Within r2SCAN+rVV10, harmonic, Cu2MoO4 (I41/amd) (remark: relaxed again into space group Fddd, with a volume 20% smaller than its try's) is found to have a lowest optical phonon at Γ (negative if imaginary) by r2SCAN of -41 cm⁻¹, a highest phonon at Γ without the LO shift by r2SCAN of 916 cm⁻¹, a lowest phonon among the waves that double the cell (negative if imaginary) by r2SCAN of -24 cm⁻¹, a most imaginary phonon (negative, or 0 if there is none) by r2SCAN of -41 cm⁻¹ and a top of the phonon spectrum by r2SCAN of 925 cm⁻¹. cubic pyrochlore cadmium niobate was studied in a search for surface states (r2SCAN) (remark: a learned potential puts a cut that couldn't be used 0.16 J/m² lower; the crystal distorts in a learned potential), where its calculated reach of empty surface states into the gap equals 0.00 eV, its calculated reach of filled surface states into the gap equals 0.80 eV and its calculated part of the gap that surface states fill equals 0.80 eV. Er3CuGeS7 (P63) was studied in r2SCAN+rVV10, where its formation energy equals -1.7 eV/atom. BeFeNb (Imma) was studied in DFT (PBEsol), where its largest atomic moment equals 1.10 μB, its magnetisation equals 0.00 T, its size of the spin polarisation at Fermi level equals 0.00 % and its lead of parallel spins over the best other order equals -5 meV per magnetic atom. Co3Mn5 (P4/mmm) was studied in DFT (r2SCAN), where its bulk modulus equals 145 GPa. RbZnAuS2 (Cmme) was studied in G0W0@r2SCAN (with r2SCAN's spin-orbit coupling added), where its calculated least direct gap by G0W0 with spin-orbit coupling equals 3.03 eV and its calculated excess of the least direct gap over the band gap by G0W0 with spin-orbit coupling equals 0.06 eV. Within DFT (r2SCAN), the (0001) surface of SrSnTeO6 (P312) is found to have an ionization energy of 4.9 eV. A (110)-oriented surface of half-Heusler RhSbTi (sites: 1) was studied in the study of adsorption in the RPA (on RPBE's orbitals and r2SCAN's structures), where its adsorption energy of CO in the RPA equals -1.47 eV. Within DFT (r2SCAN), CuGe3Nd2 (Fmmm) is found to have a shear modulus of 63 GPa and a Young's modulus of 153 GPa. The (111) surface of Au(NO2)(NO3)4 (P21/c) was studied in r2SCAN+rVV10, where its surface energy equals 0.2 J/m2. Within r2SCAN+U, NiO48V16Zn15 (P1) is found to have a formation energy of -2.1 eV/atom. Within DFT (r2SCAN), a (101)-oriented surface of HfNi2Si (Pnma) (remark: on (101), nearest to Hf and Si) is found to have a barrier to splitting adsorbed H2O in r2SCAN of 0.20 eV, a transition-state energy for splitting H2O in r2SCAN of -1.065 eV and an energy of H2O's fragments side by side in r2SCAN of -2.61 eV. Within DFT (r2SCAN), a (310)-oriented surface of C4Ta5 (I4/m) is found to have a work function of 3.7 eV. Within DFT (r2SCAN), a (110)-oriented surface of Cu3Pd2 (P4/mmm) is found to have a surface energy of 1.6 J/m2. Al8C31FTi24 (P4/mmm) (non-spin-polarized) was studied in DFT (r2SCAN), where its formation energy equals -0.7 eV/atom. Mg6SrZn3 (P21/m) was studied in r2SCAN+rVV10, where its net magnetic moment equals 0.0 μB/atom.